First-principles data

| crystal | space group | theory | ΔE_f [eV per atom] |
|---|---|---|---|
| Bi3O4Cl | P4/mmm | r²SCAN+rVV10 | -1.4 |